Calculated properties

fcc Cu Σ27(115)[1-10] symmetric tilt grain boundary with a solute Ni atom, one segregated atom for every 1.00 nm² of boundary by PBEsol (remark: the same calculation in r2SCAN missed its lab check) → E_seg,min (from a bulk Cu substitutional site, negative if bound) -0.02 eV